{"formula": "Ti2Er2O7", "sg": "Fd-3m", "xc": "DFT-r2SCAN", "electron occupation of the 5d subshell per erbium atom": 1.1, "mean energy of the filled erbium 5d states measured from the valence band edge [eV]": -3.05, "electron occupation of the 3d subshell per titanium atom": 1.9, "mean energy of the filled titanium 3d states measured from the valence band edge [eV]": -3.27, "electron occupation of the 2p subshell per oxygen atom": 4.9, "mean energy of the filled oxygen 2p states measured from the valence band edge [eV]": -2.30}
{"formula": "Rb5CuO5C", "sg": "Pmm2", "xc": "DFT-r2SCAN", "m_e*[010] [m₀]": 0.59, "m_e* along a [m₀]": 0.91, "electron effective mass along c [m₀]": 1.4}
{"formula": "Pb2O3", "sg": "P21/c", "xc": "GW (G0W0@r2SCAN)", "calculated energy gap [eV]": 2.21}
{"formula": "BiNiTi3", "sg": "P21/m", "xc": "DFT-r2SCAN", "C11 [GPa]": 143, "C12 [GPa]": 82.9, "C13 [GPa]": 76.9, "C22 [GPa]": 150, "C23 [GPa]": 75.3, "C33 [GPa]": 175}
{"formula": "Co2YLa3", "sg": "C2/m", "xc": "DFT-r2SCAN", "ρ × λ (worst axis) [×10⁻¹⁶ Ω m²]": 30.8, "spin polarisation of the current [%]": 15}
{"formula": "CuPdS6", "sg": "P-1", "xc": "r2SCAN+rVV10", "unscreened plasma frequency [eV]": 1.48, "r.m.s. Fermi speed [×10⁵ m/s]": 2.62, "ρλ [×10⁻¹⁶ Ω m²]": 73.2, "ħω_p,min [eV]": 0.84, "largest principal value of ω_p [eV]": 1.88, "resistivity–mean free path product along the best axis [×10⁻¹⁶ Ω m²]": 50.5}
{"formula": "NbMn2Ga5", "sg": "I4/mmm", "xc": "DFT-r2SCAN", "mean Bader charge on niobium atoms [e]": 0.72, "mean Bader charge on manganese atoms [e]": 0.28, "mean Bader charge on gallium atoms [e]": -0.25}
{"formula": "RhCrO4", "sg": "Cmmm", "xc": "r2SCAN+U", "free-carrier plasma energy without interband screening [eV]": 2.24, "smallest principal Drude plasma energy ħω_p [eV]": 2.15, "position of the lowest plasmon resonance [eV]": 10.35, "solar energy absorption of an opaque layer [%]": 67, "fraction of daylight transmitted by a 10-nm-thick film [%]": 70, "width of the energy range where the principal components of Re ε differ in sign [eV]": 0.00}
{"formula": "Sn4Au3RhSr2", "sg": "P-4m2", "xc": "DFT-r2SCAN", "heat of formation [eV atom⁻¹]": -0.58}
{"formula": "C2H2CuN3", "sg": "P-1", "xc": "r2SCAN+rVV10", "bulk-to-shear modulus ratio": 3.09, "longitudinal sound velocity v_L [km s⁻¹]": 4.52, "transverse acoustic velocity [km s⁻¹]": 2.15, "average sound speed v_avg [km s⁻¹]": 2.42, "θ_D [K]": 334, "glass limit of κ_lat [W/mK]": 1.1}
{"formula": "OsTmB2", "sg": "Pnma", "xc": "DFT-r2SCAN", "mean Bader charge on thulium atoms [e]": 1.63, "mean Bader charge on osmium atoms [e]": -0.56, "mean Bader charge on boron atoms [e]": -0.54}
{"formula": "Zr2MoIn", "sg": "P4/mmm", "xc": "DFT-r2SCAN", "electron occupation of the 4d subshell per zirconium atom": 3.0, "zirconium 4d band centre (filled states only, Fermi level at zero) [eV]": -1.72, "electron occupation of the 4d subshell per molybdenum atom": 5.4, "molybdenum 4d band centre (filled states only, Fermi level at zero) [eV]": -1.53, "electron occupation of the 5s subshell per indium atom": 1.1, "indium 5s band centre (filled states only, Fermi level at zero) [eV]": -6.04}